First-principles data

- N on C's site with added H near the interface of nitrided SiO2 on the polar faces of 4H-SiC, Si-face 4H-SiC(0001)/nitrided SiO2 interface 1, 1.4 Å on the 4H-SiC side: HSE (remark: one site in one model; shallow levels aren't counted; its depth differs with its charge) stable charge with the Fermi level at the VBM of 4H-SiC 2 e, stable charge with the Fermi level at the CBM of 4H-SiC 0.00 e
- V_O–H complex near the Al2O3/4H-SiC(0001) interface, depth 0.8 Å from interface 1 into amorphous Al2O3, 4H-SiC Si face (0001): r²SCAN (remark: one site in one model; shallow levels aren't counted; includes a wider rearrangement of the stack) stable charge with the Fermi level at the VBM of 4H-SiC 1 e, stable charge with the Fermi level at the CBM of 4H-SiC -1 e